DFT results

When Al at the Cu(111)/W(110) coincidence interface (most favourable solute site, one atom per 1.11 nm² of interface, 10:8 surface-cell matching, twisted by 5.3°, W lattice strained -0.3% and -2.3%) is calculated with DFT-r2SCAN (remark: an idealized interface, with no sites tried inside the W), the shortest Al-Cu distance from the solute is 2.46 Å, the shortest Al-W distance from the solute is 2.69 Å, the Bader charge of the Al solute is 1.72 e and the Voronoi volume of the Al solute is 12.7 Å³.